CoAu2Sn4 (P-1) / SOGGA / density of electronic states g(E) within roughly 0.4 eV on either side of the Fermi level 0.518 states/eV per atom
LaCe2Sn3Bi6 intermetallic (C2/m) / PBEsol+SOC / density of electronic states g(E) within roughly 0.4 eV on either side of the Fermi level 1.439 states/eV per atom
HfWSi (hafnium tungsten silicide) (Pnma), Hf-site Ti (TiHf), 1 of 8 replaced / r²SCAN / density of electronic states g(E) within roughly 0.4 eV on either side of the Fermi level 0.378 states/eV per atom
AgCu7 (Cmmm), neutral Cu vacancy (site 3 of 3), 32-atom cell / r²SCAN / density of electronic states g(E) within roughly 0.4 eV on either side of the Fermi level 0.287 states/eV per atom
Nb2WMo4 intermetallic (Fmm2) / GGA-PBEsol / density of electronic states g(E) within roughly 0.4 eV on either side of the Fermi level 0.575 states/eV per atom
Y5ZrSb6 (yttrium zirconium antimonide) (C2/m) / r²SCAN+SOC / density of electronic states g(E) within roughly 0.4 eV on either side of the Fermi level 0.265 states/eV per atom
Rh2Ga5 (P-1), neutral B interstitial, 28-atom cell / MGGAC / density of electronic states g(E) within roughly 0.4 eV on either side of the Fermi level 0.252 states/eV per atom
VCr2Mn intermetallic (F-43m), neutral missing Cr atom (Va_Cr) (next to 4 Cr and 4 V), calculated in a cell of 32 atoms / MS-B86bl (remark: doubtful) / density of electronic states g(E) within roughly 0.4 eV on either side of the Fermi level 0.451 states/eV per atom / degree of spin polarisation around E_F 20.45 % / total spin moment per cell 3.597 μB / largest atomic spin magnetic moment 2.968 μB